Calculated properties

* AlN, Pb incorporated on the Al sublattice, charge -1: DFT (PBEsol) on-site IFC of Pb (softest axis) 14.8 eV/Å², intermediate principal value of the onsite force-constant tensor Φii of the lead atom 14.9 eV/Å², Pb self-force constant along the stiffest principal axis 14.9 eV/Å²
* 3C-SiC (F-43m), Pb on C's site, neutral: DFT (PBEsol) on-site IFC of Pb (isotropic) 23.3 eV/Å²
* zinc blende Ge0.5Si0.5, Pb incorporated on the Ge sublattice, ordered model, neutral: DFT (r2SCAN) on-site IFC of Pb (isotropic) 11.3 eV/Å²